Simulation summary

Task: estimate the DFT-r2SCAN result for a (100)-oriented Sc3CuN surface (No. 74).
Answer: γ_surf 1.68 J/m2

Q: What does DFT-r2SCAN give for a (001)-oriented K2NiF4-type Ba2SnO4 surface?
A: The γ_surf is 0.55 J/m2.

Task: estimate the r²SCAN+rVV10 result for a (10-10)-oriented CsMo3Te3 surface (No. 176).
Answer: γ_surf 0.27 J/m2

Q: What does DFT-r2SCAN give for a (100)-oriented ZrNbO4F surface (No. 9) (remark: may be polar)?
A: The γ_surf is 1.06 J/m2.